Simulation summary

Si-site vacancy close to the SiO2/Si0.5Ge0.5(001) interface with relaxed Si0.5Ge0.5, 1.8 Å into the Si0.5Ge0.5 from interface 2, at a site bonded to 1 Ge + 1 O + 2 Si by DFT-r2SCAN (remark: one site in one model; not converged with the cell's size; the same calculation in HSE06 missed its lab check) -> (0/-1) charge transition level above the VBM of Si0.5Ge0.5 0.01 eV, (-1/-2) charge transition level above the VBM of Si0.5Ge0.5 0.46 eV